Calculated properties

Crystal  Case  Functional  Remark  Transition-state energy (relative to the separated reactants) [eV]  Activation barrier (from the adsorbed state) [eV]  Shift of the transition-state energy by the inhibitor (inhibited less uninhibited surface, each at its best site) [eV]
amorphous SiO2 surface bearing 4.1 OH groups per nm²  reaction Ru(chd)(CO)3 → Ru(chd)(CO)2* + CO (Ru(chd)(CO)3 = tricarbonyl(1,3-cyclohexadiene)ruthenium) at a full inhibitor layer of butylphosphonic acid (bound by BuPO3H2 + OH* → PC4H10O3* + H2O; 3.4 per nm²), less one molecule per cell,, 1.45 nm² supercell  ωB97M-V//r2SCAN+rVV10  not checked against measurements; from a constrained structure, not a true saddle; one patch of a glass that a learned potential made; the slab has a lower form  0.96  1.90  0.37